Simulation summary

rev-vdW-DF2 predicts that CH2C(C)C(CH)CH2(a) → CH2C(C)C(C)CH2(a) + H(a) on the Ru(10-15) facet (remark: not checked against measurements) has a reaction energy at infinite separation of the adsorbed species of -0.43 eV.

RPBE//rev-vdW-DF2 predicts that Co(CH3C(O)CHC(CH2)O)* → Co* + CH3C(O)CHC(CH2)O* on CoAl(110) (mixed Al/Co termination) (remark: this method puts whole depositions too far uphill; may include the slab's own magnetism; the program warned about an electronic state) has a reaction energy at infinite separation of the adsorbed species of 0.47 eV.